Task: estimate the r2SCAN result for AlGaInLuO6 (space group Cm) (remark: doubtful: it includes the strain energy of another functional's geometry).
Answer: In2GaAlO6–Lu2GaAlO6 mixing energy (Cm endmembers as reference) -2.954 meV atom⁻¹